Calculated properties

| Compound | Symmetry | System | Method | Remark | Isotropic ¹⁷⁷Hf hyperfine coupling a [MHz] | Axial ¹⁷⁷Hf hyperfine coupling b (A∥ = a + 2b) [MHz] |
|---|---|---|---|---|---|---|
| hafnium oxide (HfO2) | Pca21 | N_O, charge 0, spin 1/2, on the O site with 3 Hf at a mean 2.10 Å, about C1 symmetry, nucleus: Hf with 1 N at 2.10 Å and 6 O at 2.11 to 2.24 Å, 2.1 Å from the atom with the most spin | PBEsol on HSE06 geometries | the electron may be partly the host's own; the isotropic part lacks core polarization | -20.7 | 0.49 |